compound & symmetry & system & method & remark & result \\
\hline
wurtzite ZnO & P63mc & N on O's site next to Na on Zn's site, charge +2, spin 1, about C1 symmetry, nucleus: O with 4 Zn at 1.92 to 1.98 Å, 2.96 Å from the atom with the most spin & DD-PBE0 on HSE06 geometries & - & a_iso(¹⁷O) -3.15 MHz; axial component of the ¹⁷O hyperfine tensor, (A∥ − A_iso)/2 -1.55 MHz; ¹⁷O quadrupole coupling constant -0.81 MHz; integrated spin magnetization in the atom's Voronoi volume 0.017 electrons \\
monoclinic HfO₂ & P2₁/c, #14 & hafnium-site vanadium, charge -2, spin 3/2, about C1 symmetry, nucleus: O with 2 Hf at 1.99 to 2.01 Å and 1 V at 2.09 Å, 2.09 Å from the atom with the most spin & PBEsol on HSE06 geometries & - & a_iso(¹⁷O) 1.87 MHz; axial component of the ¹⁷O hyperfine tensor, (A∥ − A_iso)/2 0.82 MHz; ¹⁷O quadrupole coupling constant -0.63 MHz; integrated spin magnetization in the atom's Voronoi volume 0.036 electrons \\
rutile GeO₂ & P4₂/mnm, #136 & germanium-site molybdenum (Mo_Ge), charge 0, spin 1, about D2h symmetry, nucleus: O with 2 Ge at 1.86 to 1.88 Å and 1 Mo at 1.99 Å, 1.99 Å from the atom with the most spin, mean of 4 alike & r2SCAN on HSE06 geometries & in a test radical the isotropic part was over 25% off the all-electron value & a_iso(¹⁷O) -1.74 MHz; axial component of the ¹⁷O hyperfine tensor, (A∥ − A_iso)/2 -2.20 MHz \\
cubic In₂O₃ & - & indium-site aluminum neighboring indium-site magnesium (Al_In–Mg_In), charge 0, spin 1/2, on the In site with 6 O at a mean 2.18 Å and the In site with 6 O at a mean 2.19 Å, about C1 symmetry, nucleus: O with 1 Al at 1.93 Å, 2 In at 2.25 to 2.26 Å and 1 Mg at 2.28 Å, 2.54 Å from the atom with the most spin & PBEsol on HSE06 geometries & a lower, rearranged state exists & a_iso(¹⁷O) -13.6 MHz; axial component of the ¹⁷O hyperfine tensor, (A∥ − A_iso)/2 -29.1 MHz; ¹⁷O quadrupole coupling constant -4.01 MHz; integrated spin magnetization in the atom's Voronoi volume 0.189 electrons \\